First-principles data

harmonic transition-state theory on optB88-vdW//rev-vdW-DF2 run on step c-[CH2CH2CH2CHCH2CH2CHCH](ad) → cod(ad) + H(ad) on the (211) facet of Ir, cod: 1,5-cyclooctadiene (remark: the same calculation in rev-vdW-DF2 missed its lab check on barriers) finished: log10 k_fwd (s⁻¹) at 200 °C = 10.7, log10 k_fwd (s⁻¹) at 300 °C = 11.1, log10 k_fwd (s⁻¹) at 400 °C = 11.4, log10 of the reverse rate constant in s⁻¹ at 300 °C, per site at unit coverages = 4.3